Calculated properties

When FeGa2Sn [P-421m] is calculated with DFT-r2SCAN, the density is 7.33 g/cm³, the energy above competing phases is 114 meV/atom, the cohesive energy is 3.37 eV/atom and the states at Fermi level is 0.25 per eV per atom.

When monoclinic LaAlZrO$_{5}$ [C2, monoclinic] is calculated with DFT-r2SCAN, the density is 6.08 g/cm³ and the energy above competing phases is 68 meV/atom.